PaScCeO<sub>6</sub> in Imm2 was studied in r²SCAN+U, where its formation energy per atom equals -3.89 eV per atom. TlMn<sub>2</sub>AsTe in I4mm was studied in DFT-r2SCAN, where its net magnetic moment μ equals 0.00 Bohr magnetons per atom. Lu4Pt7Ge6 in Im-3m was studied in DFT-r2SCAN, where its net magnetic moment μ equals 0.00 Bohr magnetons per atom. AuKI<sub>3</sub> in P2<sub>1</sub>/c was studied in DFT-PBE, where its net magnetic moment μ equals 0.00 Bohr magnetons per atom. Within DFT-r2SCAN, NiCr<sub>3</sub> in P4/mmm is found to have a net magnetic moment μ of 1.00 Bohr magnetons per atom. Within HSE06 under pressure (with r²SCAN+rVV10's cells and pressures), Rb<sub>2</sub>Se (rubidium selenide) in Pnma is found to have a HSE06 hydrostatic gap deformation potential ∂E<sub>g</sub>/∂ln V of -3.15 eV and a derivative of the minimum direct HSE06 bandgap with respect to ln V of -3.15 eV. HoWC2 in Pnma was studied in DFT-PBE, where its bulk modulus B<sub>0</sub> equals 212 GPa. MnBiBa<sub>3</sub>F<sub>5</sub> in R-3m was studied in r²SCAN+U, where its formation energy per atom equals -3.24 eV per atom. TcCr<sub>2</sub>MnO<sub>6</sub> in R3 was studied in r²SCAN+U, where its formation energy per atom equals -2.10 eV per atom. Within r²SCAN+rVV10, SbAsS3 in Pnn2 (remark: the crystal is unstable) is found to have an energy release (−ΔE) on reactive uptake of O<sub>2</sub> of 4.01 eV per molecule. Hg<sub>7</sub>O<sub>6</sub>Cl<sub>2</sub> in P-1 was studied in r²SCAN+rVV10, where its crystal lattice energy equals 580.4 kJ/mol. tetragonal BaYCo2O5 in P4mm, #99 was studied in r²SCAN+U, where its maximum magnetic moment on an individual atom equals 2.72 Bohr magnetons, its saturation magnetic polarisation J<sub>s</sub> equals 0.23 T, its magnitude of the spin polarisation of the Fermi-level density of states equals 45 % and its energetic preference for ferromagnetism over the lowest-lying alternative ordering equals -77 meV per magnetic atom. Within DFT-r2SCAN, MoHfLi<sub>2</sub>O<sub>4</sub> in I-4m2 is found to have a net magnetic moment μ of 0.22 Bohr magnetons per atom. orthorhombic BaCaHf2O6 in Pmc21 was studied in DFT-r2SCAN, where its mean atomic volume equals 13.7 Å3/atom. LuSr<sub>2</sub>F<sub>7</sub> in I4mm was studied in DFT-r2SCAN, where its formation energy per atom equals -4.23 eV per atom. Within DFT-r2SCAN, Ti3B5C in P-62m is found to have a bulk modulus B<sub>0</sub> of 268 GPa.